DFT results

MgAlO(PO4) (space group P21/c) by HSE -> calculated least direct gap 7.11 eV, calculated band gap with spin-orbit coupling 7.03 eV
YbSnI4 (space group No. 10) by r2SCAN+rVV10 shifted to the HSE06 gap -> refractive index at long wavelengths 2.19, electronic permittivity 4.80, refractive index at 589 nm 2.31, birefringence at long wavelengths 0.109, birefringence at 589 nm 0.164, onset of direct absorption at 1 per μm 2.55 eV
Rh3PtGa4 (space group No. 139) by r²SCAN -> states at Fermi level with spin-orbit coupling 0.56 per eV per atom
CuMg14NiO16 (space group No. 123) by r2SCAN+U -> bulk modulus 170 GPa